First-principles data

compound & system & theory & remark & quadrupole coupling C_Q of ⁷¹Ga [MHz] \\
\hline
amorphous InGaZnO4 of low density (4.75 g/cm³) & Ga atom (bonded to 4 O at 1.81 to 1.92 Å), defect-free, quenched sample 1 & LAK on r2SCAN geometries & such values missed their lab check; a learned potential made the glass; the sign means little, as η is near 1 & 17.3 \\